First-principles data

compound  case  theory  remark  avg. Bader charge (bonded Ge neighbors, pre-kick) [e]
initially clean Ge(100)-p(2×2) (asymmetric dimers) with 15.6 F/nm² added  recoil ejection of F from the surface, F knocked outward at 0° to the surface normal, no atom higher, 1 F-Ge bond to the substrate, 1.28 nm² supercell at 0 K  r2SCAN  Bader's method divides the host's own bonds unreliably  1.82